Within HSE06 hybrid DFT, Ca1 Ga2 Ru1 in P4/mmm, tetragonal is found to have a Debye temperature derived from elastic moduli of 382.9 K.